Computed values

[Stillinger-Weber (force field)] ordered Cd0.5Hg0.5Se0.5Te0.5 (Pmm2, #25), under biaxial strain of -2% in the (001) plane: energy relative to the unstrained structure = 4.818 meV per atom, average in-plane stress (σ_xx + σ_yy)/2 (tensile > 0) = -1.252 GPa
[r2SCAN meta-GGA] Pt2Ru2GeSi3 (Pm), -1.5% biaxial strain in the (001) plane: cell volume per atom = 14.2 Å^3/atom